Computed values

Within r2SCAN, a (110)-oriented InScYN3 surface (I4mm, #107) (t_film = 7.0 Å) is found to have a surface energy γ of 1.03 J/m^2.
Within PBEsol, Y2AlN3 (R3) is found to have a formation energy from the elements of -1.47 eV/atom.
A (10-10) film of ZrGe (about 10 Å thick, with Al for the outermost Ge) was studied in PW91 (remark: doubtful), where its electronic DOS in a window of about ±0.2 eV centered on the Fermi energy equals 0.746 states/eV per atom.
A sheet of Sb3In2GaSe6Te3 was studied in LDA (remark: doubtful: it includes the strain energy of another functional's geometry), where its E_mix (reference: SbGaSe2Te and SbInSe2Te sheets of the same type) equals -1.829 meV/atom.
Within optB88-vdW, Zr3CN2 (P21/m) is found to have an electronic DOS in a window of about ±0.4 eV centered on the Fermi energy of 0.289 states/eV per atom.
Ga3AlAs2P2 (Cm) was studied in r2SCAN, where its average volume per atom equals 21.5 Å³ per atom.
a (100)-oriented Pt2GeSi surface (Pmn2_1, #31) (t_film = 5.4 Å) was studied in WC, where its work function equals 4.84 eV.
Within PBEsol, a (010) slab of strontium chloride (thickness ~13 Å, Br replacing the outermost Cl atoms) is found to have a computed minimum direct band gap of 4.605 eV.